Crystal, Symmetry, Case, experimental value, Theory, Result
tetragonal CeIrGa₃, #107, -, -, DFT (PBEsol), theoretical density 9.684 g cm⁻³; nearest-neighbor distance averaged over all atoms 2.573 Å; lattice parameter along the a axis 4.181 Å; c 10.62 Å; mean first-shell distance at the Ga site 2.533 Å
cubic SrGeCl₆, #225, -, -, hybrid DFT (HSE06), theoretical density 2.224 g cm⁻³; nearest-neighbor distance averaged over all atoms 2.368 Å; lattice parameter along the a axis 10.37 Å; mean first-shell distance at the Cl site 2.293 Å
orthorhombic MgCu₂TiTe₄, #25, -, -, DFT (r2SCAN), theoretical density 5.108 g cm⁻³; nearest-neighbor distance averaged over all atoms 2.601 Å
AuBe5-type UNi₅, -, +1% (001) biaxial strain, "unstrained UNi5 (face-centered cubic, F-43m): density 11.31 g/cm³", DFT (r2SCAN), theoretical density 11.66 g cm⁻³; nearest-neighbor distance averaged over all atoms 2.484 Å; minimum distance from U to its nearest neighbors 2.760 Å; d_max from U to its first coordination shell 2.908 Å; out-of-plane strain normal to (001) -1.102 %
tetragonal La₂PtGa₁₀, #139, -, -, DFT (r2SCAN), theoretical density 7.652 g cm⁻³; nearest-neighbor distance averaged over all atoms 2.645 Å; lattice parameter along the a axis 4.407 Å; c 26.14 Å; Pt-site bond length averaged over the 8 nearest neighbours 2.577 Å
cubic Ru₃Si, #225, -, -, DFT (r2SCAN), theoretical density 10.13 g cm⁻³; nearest-neighbor distance averaged over all atoms 2.603 Å; lattice parameter along the a axis 6.011 Å; Ru-site bond length averaged over the 8 nearest neighbours 2.603 Å
trigonal Y₂O, #164, -, -, DFT (r2SCAN), theoretical density 5.208 g cm⁻³; nearest-neighbor distance averaged over all atoms 2.434 Å; lattice parameter along the a axis 3.542 Å; c 5.687 Å; Y-site bond length averaged over the 3 nearest neighbours 2.434 Å
Co3PtPd3Al, C2/c, -, -, DFT (PBEsol), theoretical density 11.39 g cm⁻³; nearest-neighbor distance averaged over all atoms 2.597 Å; lattice parameter along the a axis 5.247 Å; lattice constant b 15.21 Å; c 5.252 Å; β angle of the conventional unit cell 91.79 °
rhombohedral Ga₄In₃N₇, #160, -, -, hybrid DFT (HSE06), theoretical density 6.535 g cm⁻³; nearest-neighbor distance averaged over all atoms 1.990 Å; lattice parameter along the a axis 3.324 Å; c 57.47 Å; mean first-shell distance at the In site 2.096 Å
monoclinic Li₂NiPbO₄, #10, -, -, DFT (r2SCAN), theoretical density 6.889 g cm⁻³; nearest-neighbor distance averaged over all atoms 2.122 Å; lattice parameter along the a axis 5.213 Å; lattice constant b 3.163 Å; c 5.299 Å; β angle of the conventional unit cell 108.5 °
trigonal BaY₂Se₃, #164, "P3m1 ordering, 33% unlike pairs", -, DFT (r2SCAN), theoretical density 5.610 g cm⁻³; nearest-neighbor distance averaged over all atoms 2.961 Å
trigonal AgScSe₂, #156, -, "AgScSe2 (orthorhombic, AgErSe2 type, P212121): density 5.33 g/cm³ (X-ray density)", hybrid DFT (HSE06), theoretical density 5.381 g cm⁻³; nearest-neighbor distance averaged over all atoms 2.641 Å; lattice parameter along the a axis 3.955 Å; c 7.081 Å; Sc-site bond length averaged over the 6 nearest neighbours 2.722 Å
tetragonal Nb₃Fe₂Au, #123, -, -, DFT (PBEsol), theoretical density 10.94 g cm⁻³; nearest-neighbor distance averaged over all atoms 2.640 Å; lattice parameter along the a axis 2.888 Å; c 10.69 Å; mean first-shell distance at the Nb site 2.788 Å
orthorhombic GaLuO₃, #63, -, GaLuO3 (phase not stated): density 8.8 g/cm³, DFT (PBEsol), theoretical density 9.316 g cm⁻³; nearest-neighbor distance averaged over all atoms 2.041 Å; lattice parameter along the a axis 3.043 Å; lattice constant b 9.714 Å; c 7.059 Å; Lu-site bond length averaged over the 6 nearest neighbours 2.295 Å
C24H12Cl6, P-1, -, -, rVV10, theoretical density 1.611 g cm⁻³; nearest-neighbor distance averaged over all atoms 1.282 Å; lattice parameter along the a axis 10.09 Å; lattice constant b 10.47 Å; c 10.91 Å; mean first-shell distance at the Cl site 1.822 Å
cubic Laves phase NbCr₂, -, [110] axis strained uniaxially by +2%, unstrained NbCr2 (Fd-3m): density 7.76 g/cm³, DFT (r2SCAN), theoretical density 7.936 g cm⁻³; nearest-neighbor distance averaged over all atoms 2.565 Å; minimum distance from Cr to its nearest neighbors 2.432 Å; d_max from Cr to its first coordination shell 2.487 Å; average lateral strain -0.758 %